DFT results

formula	space group	case	method	calculated bandgap energy [eV]
monoclinic TaVPd$_{10}$	C2/m	on the lattice of HfTaPd10	HSE06	0.00
tetragonal Ba$_3$Ti$_2$O$_6$	I4/mmm	-	PBEsol+DMFT	0.00
orthorhombic Mg$_3$ZnO$_4$	Pmm2	-	mBJ	3.82
orthorhombic Cd$_3$SSe$_2$	Imm2	-	r2SCAN	1.15